{"formula": "first transition state in the aqueous cleavage of the Si-C bond of Si(OH)3-CH2OH (a cluster model of a low-k film, as made or after a plasma) by acid hydrolysis with H3O⁺", "case": "3 further explicit waters, etchant at 1 mol/L, dissociative path; at this point: Si-C breaks and H transfer", "xc": "B3LYP-D4/C-PCM", "Si-C distance (bond to the leaving group) [Å]": 2.074, "magnitude of the imaginary frequency [cm-1]": 780}